erbium ruthenium carbide (Er3RuC4) in Immm, orthorhombic, (114)-oriented surface
functional: r2SCAN
surface energy σ: 1.63 J/m^2

antiperovskite Y3TlC(100) slab
functional: r2SCAN
surface energy σ: 1.24 J/m^2

Si5O(PO4)6(0001) slab in R-3, rhombohedral
functional: r2SCAN+rVV10
remark: may be polar
surface energy σ: 1.67 J/m^2

Hf3SnO8 in P1, (111) surface
functional: r2SCAN
surface energy σ: 1.48 J/m^2

Fe5Al6 intermetallic in Immm, orthorhombic, (114)-oriented surface
functional: r2SCAN
surface energy σ: 1.90 J/m^2

L12 Cu3Au(110) slab
functional: r2SCAN
surface energy σ: 1.54 J/m^2

lithium scandium oxide (LiSc3O4) in I4/mmm, tetragonal, (001)-oriented surface
functional: r2SCAN
surface energy σ: 1.12 J/m^2

Cu2AlBSe4(101) slab in I-4, tetragonal
functional: r2SCAN
surface energy σ: 0.38 J/m^2

HfNb2Mo intermetallic in Fm-3m, cubic, (211)-oriented surface
functional: r2SCAN
surface energy σ: 2.35 J/m^2

Sc7Al3 intermetallic in Immm, orthorhombic, (121)-oriented surface
functional: PBEsol
surface energy σ: 1.45 J/m^2

paraelectric Sn2P2S6(012) slab
functional: r2SCAN+rVV10
surface energy σ: 0.28 J/m^2

bismuth nickel telluride (BiNiTe) in Pmn21, orthorhombic, (010)-oriented surface, spin polarisation off
functional: r2SCAN+rVV10
surface energy σ: 0.52 J/m^2

Hf2Ta2Rh intermetallic in I4/mmm, tetragonal, (110)-oriented surface
functional: r2SCAN
surface energy σ: 2.21 J/m^2

hafnium zirconium oxide (HfZr4O) in C2/c, monoclinic, (110)-oriented surface
functional: r2SCAN
surface energy σ: 2.01 J/m^2

Cu2SiSe3 in Cc, (13-3) surface
functional: r2SCAN+D4
remark: may be polar
surface energy σ: 0.50 J/m^2

barium strontium tungsten oxide (Ba2SrWO6) in C2/m, monoclinic, (100)-oriented surface
functional: r2SCAN
surface energy σ: 0.90 J/m^2

Ag2SnTeSe2 in Cmc21, (010) surface
functional: r2SCAN+rVV10
remark: perhaps lowered by a distortion
surface energy σ: 0.31 J/m^2

lanthanum cobalt chloride (La2Co2Cl) in P-6m2, hexagonal, (0001)-oriented surface
functional: r2SCAN
surface energy σ: 0.37 J/m^2

In5Bi3 intermetallic in I4/mcm, tetragonal, (100)-oriented surface
functional: r2SCAN+rVV10
surface energy σ: 0.48 J/m^2

calcium indium germanide (Ca4In3Ge4) in C2/m, monoclinic, (40-3)-oriented surface
functional: r2SCAN+rVV10
surface energy σ: 0.86 J/m^2

ScCr(BO3)2 in R-3, (2-1-16) surface
functional: r2SCAN
surface energy σ: 1.34 J/m^2

sodium calcium phosphide (NaCaP) in P-62m, hexagonal, (10-10)-oriented surface
functional: r2SCAN
surface energy σ: 0.79 J/m^2

La4Ge2Bi(310) slab in I-42d, tetragonal
functional: r2SCAN
surface energy σ: 0.87 J/m^2

zirconium sulfide (Zr2S) in Pnnm, orthorhombic, (310)-oriented surface
functional: r2SCAN
surface energy σ: 1.49 J/m^2

indium aluminum arsenide (In2AlAs3) in I-4m2, tetragonal, (100)-oriented surface
functional: r2SCAN
surface energy σ: 0.65 J/m^2

ScAsS(101) slab in P4/nmm, tetragonal
functional: r2SCAN+rVV10
surface energy σ: 0.79 J/m^2

yavapaiite-type BaSn(PO4)2(001) slab
functional: r2SCAN+rVV10
surface energy σ: 0.92 J/m^2

tungsten molybdenum silicide (W2Mo3Si3) in Ibam, orthorhombic, (321)-oriented surface
functional: r2SCAN
surface energy σ: 2.57 J/m^2

LuNi5 intermetallic in P6/mmm, hexagonal, (21-31)-oriented surface
functional: r2SCAN
surface energy σ: 2.23 J/m^2

Sc3Zn2Al intermetallic in Cmmm, orthorhombic, (131)-oriented surface
functional: r2SCAN+rVV10
surface energy σ: 1.57 J/m^2

Ni2NbGa in P63/mmc, (10-11) surface
functional: r2SCAN
surface energy σ: 2.52 J/m^2

Zr6C5 in C2/m, (10-1) surface
functional: r2SCAN
surface energy σ: 1.83 J/m^2